1. monoclinic thulium scandium indium selenide (TmSc2In3Se6) (C2/m, #12): r²SCAN+rVV10 effective mass of holes along c* 0.11 m₀, hole effective mass along [100] 0.41 m₀, hole mass along the b-axis 0.42 m₀
2. rhombohedral barium hexafluorotitanate (BaTiF6) (R-3m, #166): r²SCAN in-plane (ab) hole effective mass 2.5 m₀, effective hole mass along the crystallographic c axis 10 m₀